First-principles data

When the post-reactive complex for NbI₅ + AlCl₃ → NbClI₄ + AlCl₂I (ligand exchange, gas phase) (singlet) is calculated with PW6B95-D3(BJ)//ωB97X-D3(BJ) (remark: not checked against measurements), the enthalpy change from the free reactants at 298 K is -100.8 kJ mol⁻¹.

When a surface Mo atom (bonded to H and 10 Mo; level with the adsorbate-free surface's top heavy atom; one of 2 alike) beside the adsorbed product of the step Me* → CH2* + H* (earlier: Me is adsorbed alone) on pristine Mo(110) (coverage 0.89 per nm²) is calculated with PBEsol ΔSCF on r²SCAN+rVV10 geometries (remark: the product may have lower forms), the Mo 3d5/2 core-level binding energy (CLBE, Fermi-level reference, aligned to one measured peak) is 227.72 eV and the binding energy offset of the molybdenum 3d5/2 photoemission peak from the substrate's own peak is -0.18 eV.

We ran r2SCAN on a free-standing 1.16 nm thick (100) film of Ir (Fm-3m) (6 atomic layers, with 6.7 O atoms/nm² adsorbed in an ordered layer on the top face, 300 K, current along [001]) (remark: not checked against measurements) and found that its ballistic conductance per unit width is 19.8 G₀/nm, its Sharvin conductance per unit cross section GSh/A is 1.32 ×10¹⁵ S/m², its ballistic conductance per unit area relative to bulk is 0.655, its ratio of electrical conductivity to that of the bulk for a common constant relaxation time is 0.384 and its ballistic conductance relative to the clean film along the same crystal direction is 0.764.

When an O atom (bonded to 1 In, 1 Ga and 1 Zn; to 1 In, 2 Ga and 1 Zn without the defect; 2.80 Å from the defect) at interstitial H (charge -1; as H on metal; nearest metals Ga at 1.9 Å, In at 2.0 Å, Zn at 2.5 Å, In at 3.0 Å and In at 3.1 Å) in amorphous indium gallium zinc oxide with an atomic ratio of In:Ga:Zn = 2:1:1 is calculated with HSE06 on r²SCAN geometries (remark: such values missed their lab check; a learned potential made the glass; usually not the lowest form at this charge), the ¹⁷O quadrupolar coupling constant C_Q is 4.24 MHz.

We ran RPBE//rev-vdW-DF2 on RhCl(CO)(ads) → RhCl(ads) + CO(ads) on Rh(111) (remark: this method puts whole depositions too far uphill) and found that its reaction energy for separately adsorbed reactants and products is 0.54 eV.

We ran optB88-vdW//rev-vdW-DF2 on Cu2P7 (C2/m) (remark: on a k-mesh that can miss the band edges) and found that its theoretical E_gap is 0.7 eV.

We ran HSE06 on substitutional Au on the Ga site in InGaZnO₄ (indium gallium zinc oxide) (P2/m, no. 10) (with its cations ordered, net spin 1 μB at charge +1 and 0 μB at charge 0) (remark: such values missed their lab check) and found that its ΔE_rel at q = +1, initial geometry q = 0 is 0.82 eV, its mean number of phonons emitted (Huang–Rhys factor) on relaxing in charge state +1 from the charge 0 geometry is 24, its effective harmonic phonon energy of the q = +1 potential energy curve in the +1/0 configuration coordinate diagram is 28 meV, its ΔE_rel at q = 0, initial geometry q = +1 is 0.89 eV, its mean number of phonons emitted (Huang–Rhys factor) on relaxing in charge state 0 from the charge +1 geometry is 25 and its effective harmonic phonon energy of the q = 0 potential energy curve in the +1/0 configuration coordinate diagram is 29 meV.

When gaseous GeMe2Br (name: bromodimethylgermanium) is calculated with ωB97X-D3(BJ), the ZPE correction is 2.018 eV.

When gaseous cyclo[CH2CH2CH2CH2CH2CH2CH2CH2] is calculated with PBE0-D3(BJ), the molecular dipole moment is 0.04 D, the HOMO energy level is -8.03 eV, the theoretical ΔE_HOMO-LUMO is 7.88 eV, the zero-point energy, E_ZPE is 599.9 kJ mol⁻¹ and the absolute entropy at 298 K and standard pressure is 359 J/(mol K).

We ran r2SCAN on an O atom (neighbours Ga at 1.87 Å (which has 4 O), Ga at 1.88 Å (4 O), Ga at 1.91 Å (3 O); 3.16 Å from the defect) at an O vacancy (charge 0; the missing O was bonded to 2 In and 1 Ga; nearest metals Ga at 1.5 Å, In at 1.7 Å, In at 2.7 Å, Ga at 3.1 Å and Ga at 3.2 Å) in amorphous In-Ga oxide (In:Ga = 1:1) (remark: not checked against measurements; a learned potential made the glass; with the core hole its sign may differ) and found that its O 1s binding energy shift in the initial-state approximation, relative to the O mean in the pristine film is 0.45 eV and its defect-induced initial-state shift in the O 1s binding energy of the same atom is -0.39 eV.

When polar orthorhombic HfO₂ (space group 29) with cation-site Mg at 3.12% and compensating O vacancies on 1.56% of the O sublattice ((111) film at +3% biaxial strain, one quasi-random Hf31MgO63 cell, lowest unconstrained path found for polarization reversal in 32 formula units) is calculated with r²SCAN+rVV10, the volume per cation site (TS) is 33.80 Å3 and the theoretical E_gap (at the transition state) is 4.6 eV.

We ran ωB97M-V//ωB97X-D3(BJ) on the gas-phase dissociative electron attachment e⁻ + Hf(NMe2)(OH)2 → Hf(OH)2⁻ + NMe2 (remark: not checked against measurements) and found that its minimum energy thermochemically required for the reaction at 0 K is 3.54 eV.

When the band of the twist of SiH2 bonded to two Si (2 modes per cell) at the reacting site before the step H* + H* → H2(g) (with both atoms from the first of two neighbouring top atoms that aren't dimerised (SiH-H and SiH-H); each site atom also has an outer H) on hydrogen-terminated Si(001) 2×1 surface (2.4 nm² cell) is calculated with PBEsol (remark: not checked against measurements; rough, from few k-points), the in-plane IR intensity per cell (x + y) is 15 km/mol.

When the gas-phase reaction Al(CH3CH(CH3)O)(C2H5)2 → Al(C2H5)2(CH3) + CH3CHO is calculated with CCSD(T)//PBE0-D3(BJ) (remark: the same calculation in ωB97M-V missed its lab check on main-group barriers; the saddle lies below the separated products), the enthalpy of activation at 298 K for a single step is 163.7 kJ mol⁻¹.

When 3C-SiC (space group F-43m) doped with 3.0×10²¹ cm⁻³ B occupying 6.25% of the Si sites (periodic array of neutral dopants, at the undoped r2SCAN lattice, no spin-orbit coupling) is calculated with LAK on r²SCAN geometries (remark: the same calculation in HSE06 missed its lab check), the hole optical mass is 0.724 m_0 and the bare plasma frequency ωp is 2.40 eV.

We ran ωB97M(2)//PBE0-D3(BJ) on the gas-phase reaction MoMe6 + NH3 → MoMe5(NH2) + CH4 (remark: not checked against measurements) and found that its molar enthalpy of reaction, Δ_rH_m, at 298 K is -81.8 kJ mol⁻¹.